First-principles data

K2BeSnF6 (space group P1) | HSE06 | computed E_gap 5.9 eV